DFT results

According to transition-state theory on r2SCAN+rVV10 with PBEsol's prefactor, a homoepitaxial Ru adatom at the A step of Ru(0001) (square microfacet, Ag in every third edge site) (remark: this method missed its lab check on barriers; the adatom is metastable, as it's lower once it enters or rearranges the surface; the program warned about an electronic state; the slab's magnetism may be an artefact; the added element's arrangement is assumed) has a hopping rate per path for step descent at 25 °C of 0.042 s⁻¹, a hopping rate per path for step descent at 100 °C of 27 s⁻¹, a hopping rate per path for step descent at 250 °C of 44000 s⁻¹ and a hopping rate per path for step descent at 400 °C of 2.6e+06 s⁻¹.
At the transition-state theory on r2SCAN+rVV10 level, a single Ir adatom at an Sn-substituted A-type step of Ir(111), with every second edge atom replaced by Sn (remark: this method missed its lab check on barriers; the adatom is metastable, as it's lower once it enters or rearranges the surface; the added element's arrangement is assumed) shows a hopping rate per path for step descent at 25 °C of 1.8e-05 s⁻¹, a hopping rate per path for step descent at 100 °C of 0.051 s⁻¹, a hopping rate per path for step descent at 250 °C of 460 s⁻¹ and a hopping rate per path for step descent at 400 °C of 71000 s⁻¹.